low-density non-crystalline InGaZnO4 (mass density 5.24 g/cm³), O atom (neighbours Ga at 1.89 Å (which has 4 O), Ga at 2.00 Å (3 O), In at 2.16 Å (5 O); 2.86 Å from the defect) at an O vacancy (charge 0; the missing O was bonded to 1 Ga and 2 Zn; nearest metals Ga at 1.4 Å, Zn at 1.6 Å, Zn at 2.4 Å, Zn at 3.2 Å and In at 3.5 Å) by r2SCAN meta-GGA (remark: such values missed their lab check; a learned potential made the glass; the sign means little, as η is near 1) → ¹⁷O quadrupolar coupling constant C_Q 6.16 MHz, asymmetry parameter of the nuclear quadrupole interaction 0.90
one P atom filling a single Ta vacancy 1.3 Å beneath the Al-terminated (110) facet of Al3Ta, P moves off-site on relaxation by BEEF-vdW on rescaled rev-vdW-DF2 geometries (remark: the same calculation in rev-vdW-DF2 missed its lab check on pure metals) → substitutional incorporation energy (P source: gaseous PH3 minus 3/2 H2, Ta sink: crystalline Ta) 1.74 eV, energy of segregation from the corresponding site 4.0 Å deep to this site (negative if favorable) -0.24 eV
gas-phase dissociation InCl(OMe) → InCl + OCH3 by B2GP-PLYP-D3(BJ)//ωB97X-D3(BJ) (remark: not checked against measurements) → bond dissociation energy at 0 K 1.00 eV
neutral Ne atom interacting with a neutral Se atom in vacuum, spin-polarized (unrestricted), lowest state found by scalar-relativistic r²SCAN → expectation value of the total spin-squared operator S² at r = 0.15 Å 2.00, expectation value of the total spin-squared operator S² at r = 0.2 Å 2.00, expectation value of the total spin-squared operator S² at r = 0.25 Å 0.00, expectation value of the total spin-squared operator S² at r = 0.3 Å 0.00, expectation value of the total spin-squared operator S² at r = 0.35 Å 0.00, expectation value of the total spin-squared operator S² at r = 0.4 Å 0.00
amorphous Al2O3 on amorphous SiO2, O atom (bonded to 3 Al at 1.78 to 1.89 Å; 5.5 Å into the amorphous Al2O3 from the interface) in a stack by HSE06 ΔSCF (remark: atoms' shifts narrowly missed their lab check; one small model of the interface) → ΔE_B(O 1s) referenced to the average line position inside the a-Al2O3 layer 0.50 eV
Ru(0001), with a quarter layer of O in hcp hollows (2×2), O atom (bonded to Ru, and to 3 Ru of the surface; one of 2 alike) of intact adsorbed RuO4, coverage 0.99 per nm² by r²SCAN on r²SCAN+rVV10 geometries (remark: partly dissociated, with a bond stretched by over 18%; at best metastable, as a reacted form is lower) → Bader effective charge of oxygen in the ground state -0.89 e, atoms-in-molecules (AIM) charge on O with the core vacancy present and its charge counted -0.67 e, Bader electron gain ΔN of the adsorbate in response to core ionization (overestimates the transferred charge) 0.82
SiCl2N(C(CH3)(NCH(CH3)2))(CH(CH3)2) adsorbed on Si-terminated CoSi2(111) by r²SCAN+rVV10//rev-vdW-DF2 (remark: the same calculation in rev-vdW-DF2 missed its lab check) → formation energy against CH4(g), NH3(g), SiH4(g), HCl(g) and H2(g) 3.31 eV
a-In–Ga–Zn–O with cation ratio In:Ga:Zn = 3:1:2, O atom (bonded to 1 In, 1 Ga and 1 Zn; 3.30 Å from the defect) at an O vacancy holding one H (charge +1; as H on metal; the missing O was bonded to 3 In; nearest metals In at 2.0 Å, In at 2.3 Å, In at 2.5 Å, Zn at 3.6 Å and In at 3.7 Å) by LAK on r²SCAN geometries (remark: such values missed their lab check; a learned potential made the glass) → ¹⁷O quadrupolar coupling constant C_Q 4.38 MHz
cadmoselite (CdSe), Mo_Cd by r²SCAN+rVV10 with HSE06 band edges → no-phonon line energy for hole trapping by the defect in charge state +1 0.97 eV, reorganization energy for hole capture by the q = +1 defect 0.38 eV, average phonon energy for hole capture in charge state +1 21 meV, lower limit on the Huang–Rhys factor for hole capture by a center of charge +1 18.3, classical hole capture barrier from the configuration coordinate diagram (initial charge +1) 0.22 eV, spectral width of the emission at T = 300 K (h⁺ capture, initial q = +1) 0.34 eV
TiSi2 (space group Fddd), random distribution of interstitial hydrogen, N_defects/N_sites = 11.9/100 by r²SCAN on PBEsol geometries → approximate relative contribution of titanium to the PDOS at E_F 82 %, approximate relative contribution of silicon to the PDOS at E_F 18 %, approximate relative contribution of hydrogen to the PDOS at E_F 0.0 %
wurtzite AlN (space group P63mc), Mg on Al's site next to a vacancy of N, in its lowest form at each charge by HSE06 hybrid DFT (remark: not checked against measurements) → (+1/0) charge transition level above the VBM at -1.5% hydrostatic volume change 1.341 eV, (+1/0) charge transition level above the VBM at +1.5% hydrostatic volume change 1.504 eV, ε(+1/0) − E_VBM at -2% biaxial (001) strain 1.433 eV, ε(+1/0) − E_VBM at +2% biaxial (001) strain 1.430 eV, ε(+1/0) − E_VBM for the lowest-energy orientation under [100] uniaxial stress at -1% strain 1.427 eV, ε(+1/0) − E_VBM for the lowest-energy orientation under [100] uniaxial stress at +1% strain 1.427 eV
polar o-HfO2 (Pca21) with 12.5% Al on the cation sublattice, 3.12% compensating vacancies on the O sublattice and sequential dopant filling of neighboring cation planes normal to the a axis, no applied stress, Hf28Al4O62 model cell, single-domain crystal, axis convention: 1 the longest axis, 3 parallel to P on the fluorite-referenced branch by r²SCAN+rVV10 (remark: not checked against measurements; uncertain, as one strain is very soft) → piezoelectric strain constant d33 -4.4 pm/V, piezoelectric strain constant d31 -5.9 pm/V, piezoelectric strain constant d32 -1.0 pm/V, piezoelectric strain constant d15 -5.1 pm/V, piezoelectric strain constant d24 7.1 pm/V
CH4* on Al/Ir-terminated IrAl(110) by detailed balance with unit sticking on r²SCAN+rVV10//rev-vdW-DF2 (remark: the same calculation in rev-vdW-DF2 missed its lab check on binding energies) → log10 of the desorption rate constant in s⁻¹ at 200 °C 11.4, log10 of the desorption rate constant in s⁻¹ at 300 °C 11.5, log10 of the desorption rate constant in s⁻¹ at 400 °C 11.5
adsorbate-free Ir (111) facet, C atom (bonded to O and Co, and to 3 Ir of the surface) of intact adsorbed CoCp(CO)2, surface concentration Γ = 0.98 nm⁻² by PBEsol ΔSCF on r²SCAN+rVV10 geometries (remark: its lab check passed, but had no case like this; partly dissociated, with a bond stretched by over 18%; at best metastable, as a reacted form is lower) → binding energy of the C 1s photoemission line (zero at the Fermi level, calibrated using one measured line) 285.32 eV
gaseous BaF2⁻, doublet, anion of: barium difluoride by ωB97X-D3(BJ) → central atom–ligand distance d(Ba–F) 2.283 Å, fluorine–barium–fluorine angle 113 °
monoclinic HfO2 (space group P21/c), P on O's site, charge 0, spin 1/2, on the O site with 3 Hf at a mean 2.08 Å, about C1 symmetry, nucleus: O with 3 Hf at 2.06 to 2.15 Å, 3.12 Å from the atom with the most spin by HSE06 hybrid DFT (remark: this charge is never the stable one) → ¹⁷O HFC principal value A_ii (lowest in magnitude) -5.46 MHz, oxygen-17 hyperfine interaction tensor eigenvalue with the middle absolute value -5.67 MHz, largest-magnitude principal value of the ¹⁷O hyperfine tensor -15.0 MHz, A_iso^core(¹⁷O) 2.38 MHz
[In(C4H13N3)(H2O)3]3+ (solvent: water), distorted octahedral, singlet, ligand bound by 3 amine N; ligand, in any protonation state: diethylenetriamine by B3LYP-D4/C-PCM with no outer waters → highest harmonic vibrational frequency 3800 1/cm
sublimation Al2(C6H11O)2Cl4(s) → Al2(C6H11O)2Cl4(g) (C6H11O has SMILES [O-]C1CCCCC1), molecular crystal, SG P-1, 1 f.u./primitive cell by rev-vdW-DF2 (remark: this method missed its lab check on differences between like compounds) → ΔE_ZPE (gas minus crystal) -2.1 kJ mol⁻¹
amorphous In-Ga-Zn oxide (In:Ga:Zn = 2:1:2), Zn atom (bonded to 4 O at 1.91 to 2.01 Å), defect-free, quenched sample 2 by HSE06 on r²SCAN geometries (remark: such values missed their lab check; a learned potential made the glass) → ⁶⁷Zn NMR quadrupolar coupling parameter C_Q 22.1 MHz
gaseous Ge(OH)(dmamp), name: (1-dimethylamino-2-methyl-2-propoxo)(hydroxo)germanium by ωB97M-V without VV10//ωB97X-D3(BJ) → μ 3.96 D
a-SiN:H with 20 at.% H (Si44N62H26 model), reaction Si-N + H2O → Si-OH + H-N of one molecule with one Si-N bond, attack at the Si of one SiN4 unit, 1.8 Å bond taken as typical, leaving N shared by 3 Si at 113° and 140° to this bond by PBE0-D3(BJ) on r²SCAN+rVV10 geometries (remark: not checked against measurements; the glass is a bond-switching model; includes a lasting rearrangement of the glass) → energy of the pre-reaction complex relative to the gas-phase molecule and the bare glass -0.32 eV
Ti5Si3 (space group P63/mcm), Na migration by the interstitial mechanism by r2SCAN meta-GGA → μ(Na) in the lowest-energy state 0.0 μB, defect relaxation volume in the ground state 17.6 Å3, shortest Na-Ti distance in the lowest-energy state 2.55 Å, shortest Na-Si distance in the lowest-energy state 3.14 Å
non-crystalline Al2O3 with 7.2 surface OH groups per square nanometer, reaction Hf(OiPr)4 → Hf(OiPr)3* + OiPr* (Hf(OiPr)4 = tetraisopropoxohafnium), 2.22 nm² surface unit cell, gas-phase pressure of 10 Pa by transition-state theory on ωB97M-V//r²SCAN+rVV10 (remark: r2SCAN+rVV10 missed its lab check on sticking probabilities; a higher saddle may lie on the way; an unconfirmed saddle; includes a surface proton's move; one patch of a glass that a learned potential made; other bonds change too; the product can fall back, so it assumes a further step that takes 1 s; the saddle may be that of another motion; the slab has a lower form; with estimated vibrations) → log10 of net reaction events per site per second at 150 °C, disregarding competing reactions 2.6, log10 of net reaction events per site per second at 250 °C, disregarding competing reactions 2.1, log10 of net reaction events per site per second at 350 °C, disregarding competing reactions 1.8, log10 of net reaction events per site per second at 450 °C, disregarding competing reactions 1.5
tetragonal (P42/nmc) Hf0.5Zr0.5O2 with Y on 6.25% of the cation sites and Ta on 6.25% of the cation sites, clamped to the polar phase's (001) plane at -2% biaxial strain, in its own lowest orientation, one quasi-random Hf14Zr14Y2Ta2O64 cell by r²SCAN+rVV10 → Born effective charge Z* of Y (average) 4.01 e, Born effective charge Z* of Hf (average) 5.32 e, Born effective charge Z* of Zr (average) 5.40 e, Born effective charge Z* of Ta (average) 6.12 e, Born effective charge Z* of O (average) -2.66 e
SiF2N(CH3)2 on the Ru/Si-terminated CsCl-type RuSi(110) surface by r²SCAN+rVV10//rev-vdW-DF2 (remark: the same calculation in rev-vdW-DF2 missed its lab check) → formation energy against CH4(g), NH3(g), SiH4(g), HF(g) and H2(g) -2.89 eV
wurtzite AlN with Ca on 12.5% of the cation sites and Si on 12.5% of the cation sites, stress-free, one quasi-random Al36Ca6Si6N48 cell, uniform polarization reversal through the layered hexagonal structure by r2SCAN meta-GGA (remark: not checked against measurements) → switching barrier E_b 284.0 meV per formula unit, end-point energy difference of the switching path (final minus initial) at fixed dopant arrangement -6.8 meV per formula unit, P_sp (half the switching charge along c) 129.5 μC/cm²
α-quartz SiO2 (space group P3_221), Mg_Si–N_O center, charge +2, spin 1/2, about C1 symmetry, nucleus: N with 2 O at 1.31 to 1.47 Å, part of the defect and with the most spin by HSE06 hybrid DFT → a_iso(¹⁴N) 40.6 MHz, axial part b of the ¹⁴N hyperfine interaction (A∥ = a_iso + 2b) 47.0 MHz, e²Qq/h (¹⁴N) 5.65 MHz, nuclear quadrupole coupling asymmetry η 0.43, Voronoi atomic spin population ρ 0.770 electrons, l = 0 projected spin population in the atom's PAW sphere 0.024 electrons
hydrogen-terminated silicon (110) surface with one H atom on each topmost Si, reaction Si-H* + SiH3Me → Si-SiH2Me* + H2 (SiH3Me = methylsilane), 1.25 nm² surface unit cell, gas-phase pressure of 10 Pa by transition-state theory on r²SCAN+rVV10 (remark: not checked against measurements) → log10 of the prefactor of desorption of the gaseous product in s⁻¹ at 250 °C 11.2, log10 k in s⁻¹ for the product desorption step at 250 °C 11.7
the gas-phase dissociative ionization e⁻ + MoOClI → MoOCl⁺ + I + 2 e⁻ by B2GP-PLYP-D3(BJ)//ωB97X-D3(BJ) (remark: not checked against measurements) → thermodynamic threshold (T = 0 K) 11.44 eV
reaction AlH2(hfac)* → AlH(hfac)* + H* on Al-terminated θ-CuAl2(001), hfac: hexafluoroacetylacetonate by optB88-vdW//rev-vdW-DF2 (remark: this method puts whole depositions too far uphill) → surface reaction energy ΔE, each adsorbate in its own cell 0.01 eV
hexagonal La2O3, Ta_i by DD-RSH-CAM (remark: a lower state may be missing; spin-orbit coupling matters here, and is left out; less sure for a partly filled d or f shell; r2SCAN misplaces the host's 4f levels; the host's gap may be too wide; this method missed its lab check) → triple donor level (2+/3+) above E_v 4.41 eV, triple donor level (2+/3+) below E_c 1.88 eV, double donor level (1+/2+) above E_v 4.74 eV, double donor level (1+/2+) below E_c 1.54 eV
adsorbate-free Rh (111) facet, C atom (in C2H6Al; bonded to 3 H and Al) of reacted AlHMe2 (split into C2H6Al (on Rh) and H (on Rh)), surface concentration Γ = 1.01 nm⁻² by r²SCAN ΔSCF on r²SCAN+rVV10 geometries (remark: not checked against measurements; other products may be lower) → core-level C 1s binding-energy shift (relative to C bonded to 3 H and Al in gaseous AlHMe2, after adding the adsorbate-free surface's work function) -1.24 eV, initial-state part of the C 1s shift (relative to C bonded to 3 H and Al in gaseous AlHMe2, after adding the adsorbate-free surface's work function) 0.75 eV, final-state (screening) part of the C 1s shift (relative to C bonded to 3 H and Al in gaseous AlHMe2, after adding the adsorbate-free surface's work function) -1.99 eV